DFT results

Task: estimate the r²SCAN result for YMg₇ (P-6m2).
Answer: absorption of a small sphere in water (400 to 700 nm) 17 μm²/μm³ and absorption of a small sphere in water (700 to 1350 nm) 2.5 μm²/μm³

Q: What does r²SCAN give for LaMg₅Ga₂ (Immm)?
A: The nearest neighbours (Mg–Ga) is 2.71 Å and the nearest neighbours (La–Ga) is 3.24 Å.

Q: What does r²SCAN give for La₆ZnIn (I4/mmm)?
A: The resistivity times mean free path along worst axis is 79.2 ×10⁻¹⁶ Ω m².

Q: What does r²SCAN give for Y₁₀FeAl₃ (P6₃/mmc)?
A: The volume is 27 Å³/atom.

Q: What does r²SCAN give for PtAgAu₆ (P4/mmm)?
A: The field gradient Vzz (Ag) is -0.60 ×10²¹ V/m² and the field gradient's asymmetry (Ag) is 0.00.

Q: What does r²SCAN give for Ca₂PtIn (P4/mmm)?
A: The absorption of a small sphere in water (400 to 700 nm) is 39 μm²/μm³ and the absorption of a small sphere in water (700 to 1350 nm) is 3.4 μm²/μm³.

Task: estimate the r2SCAN+rVV10 result for K₃La₂ScTe₆ (C2/m).
Answer: field gradient Vzz (La) 2.33 ×10²¹ V/m², field gradient's asymmetry (La) 0.01, quadrupole coupling size (La) 11.6 MHz, highest NQR line (La) 2.49 MHz, field gradient Vzz (Sc) -0.28 ×10²¹ V/m² and field gradient's asymmetry (Sc) 0.07

Task: estimate the r²SCAN result for Tl₃Mn₂ScSe₆ (C2/m).
Answer: site moments (Mn) 4.07 μB and site moments (Sc) 0.04 μB

Q: What does r²SCAN give for DyCo₅P₃ (Pnma)?
A: The formation energy is -0.8 eV/atom.

Task: estimate the HSE06 result for CaAgScSe₃ (P2₁/m).
Answer: computed least direct gap 1.44 eV and computed band gap with spin-orbit coupling 1.28 eV

Task: estimate the r2SCAN+rVV10 result for 6H-lead iodide.
Answer: bulk over shear modulus 2.08, longitudinal sound speed 1.98 km/s, transverse sound speed 1.07 km/s, mean sound speed 1.19 km/s, Debye temperature 102 K and minimum lattice thermal conductivity 0.19 W/(m K)
As measured, PbI2 (CdI2 type, P-3m1) has a longitudinal speed of sound of 1.975 km/s (298 K, Hill average of single-crystal elastic constants, Brillouin scattering), a transverse speed of sound of 1.03 km/s (298 K, Hill average of single-crystal elastic constants, Brillouin scattering) and a Debye temperature of 99.4 K (298 K, from elastic constants, Hill average from single-crystal constants, Brillouin scattering).

Task: estimate the r²SCAN result for SrRh₆SbAs₃ (P-6m2).
Answer: interband ε2 (0.5 eV) 55, interband ε2 (0.75 eV) 34, interband ε2 (1 eV) 27, interband ε2 (1.25 eV) 26, interband ε2 (1.5 eV) 25 and interband ε2 (2 eV) 22

Task: estimate the r²SCAN result for Mg2ZnGa (Amm2).
Answer: colour CIELAB (L*) 89, colour CIELAB (a*) 1, colour CIELAB (b*) -3 and colour CIELAB (C*) 3

Q: What does r²SCAN give for Sc₃MnIn₃Ge₂ (P-62m)?
A: The electrons per atom (filled shells, Sc 3d) is 1.9, the band centre from the Fermi level (filled shells, Sc 3d) is -1.87 eV, the electrons per atom (filled shells, Mn 3d) is 5.7, the band centre from the Fermi level (filled shells, Mn 3d) is -2.62 eV, the electrons per atom (filled shells, In 5s) is 1.1 and the band centre from the Fermi level (filled shells, In 5s) is -6.37 eV.

Task: estimate the r²SCAN result for CsBa(O2)2 (I41/amd).
Answer: site moments (O) 0.18 μB

Task: estimate the r2SCAN+U shifted to the HSE06 gap result for SrCoF₄ (P2₁).
Answer: onset of direct absorption at 1 per μm 6.15 eV, computed onset above band gap 1.00 eV, onset of direct absorption at 10 per μm 7.40 eV, direct absorption at 589 nm 0.00 per μm and efficiency of an ideal solar cell 0.5 μm thick by direct absorption 0.0 %

Q: What does HSE06 give for K4AgPu3O12 (Im-3m)?
A: The computed band gap is 2.2 eV.

Task: estimate the r2SCAN+U result for Ni₂GaSbO₆ (R3).
Answer: elastic constant (C15) 11.4 GPa

Task: estimate the r²SCAN result for SrPtZn (P4/nmm).
Answer: electrons per atom (filled shells, Pt 5d) 9.5, band centre from the Fermi level (filled shells, Pt 5d) -2.94 eV, electrons per atom (filled shells, Zn 3d) 10 and band centre from the Fermi level (filled shells, Zn 3d) -7.37 eV

Task: estimate the r2SCAN+U result for Na3Ba2NpO6 (C2/m).
Answer: formation energy -2.6 eV/atom

Q: What does r2SCAN+rVV10 give for SrTeSe₂ (P1)?
A: The volume is 30 Å³/atom.

Q: What does r²SCAN give for FeRh5In4 (P4/mmm)?
A: The bulk modulus is 179 GPa.

Task: estimate the r²SCAN result for La₂RuRh₄B₄ (Fmmm).
Answer: bulk modulus 191 GPa

Q: What does r²SCAN give for Ni2IrZn8 (C2/m)?
A: The volume is 13 Å³/atom.